Ga5Pt2Ti4 (space group P2/m) / r²SCAN / mean Bader basin volume (Ti) 10.9 Å³ / mean Bader basin volume (Pt) 20.5 Å³ / mean Bader basin volume (Ga) 17.8 Å³
IO6Sr2 (space group P4/mnc) / r²SCAN / mean Bader basin volume (Sr) 17.1 Å³ / mean Bader basin volume (I) 8.1 Å³ / mean Bader basin volume (O) 15.2 Å³
Cl6InNaTi (space group P312) / r2SCAN+U+rVV10 / mean Bader basin volume (Na) 8.9 Å³ / mean Bader basin volume (In) 28.9 Å³ / mean Bader basin volume (Ti) 8.3 Å³ / mean Bader basin volume (Cl) 32.2 Å³
Au8Cr (space group I4/mmm) / r²SCAN / mean Bader basin volume (Cr) 11.2 Å³ / mean Bader basin volume (Au) 18.1 Å³
B2CeCs2O6 (space group R-3m) / r²SCAN / mean Bader basin volume (Cs) 32.1 Å³ / mean Bader basin volume (Ce) 15.9 Å³ / mean Bader basin volume (B) 1.8 Å³ / mean Bader basin volume (O) 16.8 Å³
Y6Ge2AsSe3 (space group C2/m) / r2SCAN+rVV10 / mean Bader basin volume (Y) 15.9 Å³ / mean Bader basin volume (Ge) 33.9 Å³ / mean Bader basin volume (As) 33.1 Å³ / mean Bader basin volume (Se) 32.8 Å³
AgMn6O24P7 (space group P21/m) / r2SCAN+U / mean Bader basin volume (Ag) 22.2 Å³ / mean Bader basin volume (Mn) 10.4 Å³ / mean Bader basin volume (P) 2.8 Å³ / mean Bader basin volume (O) 14.4 Å³
MoTaV2 (space group P4/mmm) / r²SCAN / mean Bader basin volume (Ta) 18.6 Å³ / mean Bader basin volume (V) 11.6 Å³ / mean Bader basin volume (Mo) 18.2 Å³
CrZr5 (space group C2/m) / r²SCAN / mean Bader basin volume (Zr) 21.9 Å³ / mean Bader basin volume (Cr) 22.9 Å³
Al2Au2Nd (space group P4/nmm) / r²SCAN / mean Bader basin volume (Nd) 20.5 Å³ / mean Bader basin volume (Au) 31.5 Å³ / mean Bader basin volume (Al) 8.7 Å³
ScSi2Zr2 (space group P4/mbm) / r²SCAN / mean Bader basin volume (Sc) 12.2 Å³ / mean Bader basin volume (Zr) 17.4 Å³ / mean Bader basin volume (Si) 23.5 Å³
MnRhTiS4 (space group Cm) / r²SCAN / mean Bader basin volume (Mn) 10.9 Å³ / mean Bader basin volume (Rh) 14.2 Å³ / mean Bader basin volume (Ti) 9.0 Å³ / mean Bader basin volume (S) 21.6 Å³